Calculated properties

formula; space group; theory; result
CaLa2Pt; Cmcm; r²SCAN; "mean Bader charge on calcium atoms 1.16 e; mean Bader charge on lanthanum atoms 0.56 e; mean Bader charge on platinum atoms -2.28 e"
AgZr3S6; R-3; r²SCAN; "mean Bader charge on silver atoms 0.53 e; mean Bader charge on zirconium atoms 2.10 e; mean Bader charge on sulfur atoms -1.14 e"
Zr3NiIr2Zn3; P-62m; r²SCAN; "mean Bader charge on zirconium atoms 1.67 e; mean Bader charge on nickel atoms -0.86 e; mean Bader charge on iridium atoms -1.92 e; mean Bader charge on zinc atoms -0.11 e"
Y4BiSe2; Cmcm; r2SCAN+rVV10; "mean Bader charge on yttrium atoms 1.40 e; mean Bader charge on bismuth atoms -1.98 e; mean Bader charge on selenium atoms -1.80 e"
Fe2IrPt8; C2/m; r²SCAN; "mean Bader charge on iron atoms 0.98 e; mean Bader charge on iridium atoms 0.12 e; mean Bader charge on platinum atoms -0.26 e"
MnCoNiSi; F-43m; r²SCAN; "mean Bader charge on manganese atoms 0.68 e; mean Bader charge on cobalt atoms -0.26 e; mean Bader charge on nickel atoms -0.44 e; mean Bader charge on silicon atoms 0.01 e"
FrZnAmSe3; Cmcm; r2SCAN+rVV10; "mean Bader charge on francium atoms 0.81 e; mean Bader charge on zinc atoms 0.74 e; mean Bader charge on americium atoms 1.64 e; mean Bader charge on selenium atoms -1.06 e"
Na2BaCoV2O8; P-3; r2SCAN+U; "mean Bader charge on sodium atoms 0.89 e; mean Bader charge on barium atoms 1.64 e; mean Bader charge on cobalt atoms 1.49 e; mean Bader charge on vanadium atoms 2.23 e; mean Bader charge on oxygen atoms -1.17 e"
Ca5YMg6; Immm; r²SCAN; "mean Bader charge on calcium atoms 1.21 e; mean Bader charge on yttrium atoms 0.85 e; mean Bader charge on magnesium atoms -1.15 e"
Zr3CoGa; C2/m; r²SCAN; "mean Bader charge on zirconium atoms 1.06 e; mean Bader charge on cobalt atoms -1.72 e; mean Bader charge on gallium atoms -1.45 e"
YCuSc4S8; R3m; r²SCAN; "mean Bader charge on yttrium atoms 2.02 e; mean Bader charge on copper atoms 0.61 e; mean Bader charge on scandium atoms 1.88 e; mean Bader charge on sulfur atoms -1.27 e"
Y5Hf3N8; R-3m; r²SCAN; "mean Bader charge on yttrium atoms 1.84 e; mean Bader charge on hafnium atoms 2.22 e; mean Bader charge on nitrogen atoms -1.98 e"
CaMg(TeO3)2; C2/c; r²SCAN; "mean Bader charge on calcium atoms 1.62 e; mean Bader charge on magnesium atoms 1.76 e; mean Bader charge on tellurium atoms 2.33 e; mean Bader charge on oxygen atoms -1.34 e"
Cs2RbBi; P63/mmc; r2SCAN+rVV10; "mean Bader charge on cesium atoms 0.62 e; mean Bader charge on rubidium atoms 0.66 e; mean Bader charge on bismuth atoms -1.90 e"
ErAuAl; Pnma; r²SCAN; "mean Bader charge on erbium atoms 1.64 e; mean Bader charge on gold atoms -2.91 e; mean Bader charge on aluminum atoms 1.27 e"
TaCoNiRh; Pmmm; r²SCAN; "mean Bader charge on tantalum atoms 1.41 e; mean Bader charge on cobalt atoms -0.23 e; mean Bader charge on nickel atoms -0.35 e; mean Bader charge on rhodium atoms -0.83 e"
Nb2Ni2Al; Cmmm; r²SCAN; "mean Bader charge on niobium atoms 0.74 e; mean Bader charge on nickel atoms -1.02 e; mean Bader charge on aluminum atoms 0.56 e"
MgO; P63mc; r²SCAN; "mean Bader charge on magnesium atoms 1.73 e; mean Bader charge on oxygen atoms -1.73 e"
Pt7Cu2; P-31m; r²SCAN; "mean Bader charge on platinum atoms -0.13 e; mean Bader charge on copper atoms 0.44 e"
Mg2Rh3Al; Cmmm; r²SCAN; "mean Bader charge on magnesium atoms 1.59 e; mean Bader charge on rhodium atoms -1.70 e; mean Bader charge on aluminum atoms 1.92 e"
Rb2Pd2NpSe4; C2/m; r2SCAN+rVV10; "mean Bader charge on rubidium atoms 0.79 e; mean Bader charge on palladium atoms 0.02 e; mean Bader charge on neptunium atoms 1.84 e; mean Bader charge on selenium atoms -0.86 e"
Bi2CdGeO6; Pbcn; r²SCAN; "mean Bader charge on bismuth atoms 1.94 e; mean Bader charge on cadmium atoms 1.34 e; mean Bader charge on germanium atoms 2.44 e; mean Bader charge on oxygen atoms -1.28 e"
NdBe13; Fm-3c; r²SCAN; "mean Bader charge on neodymium atoms 1.39 e; mean Bader charge on beryllium atoms -0.11 e"
YNi6Ga4; P-6m2; r²SCAN; "mean Bader charge on yttrium atoms 1.75 e; mean Bader charge on nickel atoms -0.32 e; mean Bader charge on gallium atoms 0.05 e"